DFT results

| formula | case | theory | remark | E_seg^FS (substitutional site in bulk Rh → most stable site on either fracture surface, negative = bound) [eV] |
|---|---|---|---|---|
| P-doped Σ11 (113)[1-10] symmetric tilt grain boundary in fcc Rh | 1 solute atom per 0.84 nm² | r2SCAN | not checked against measurements | -2.52 |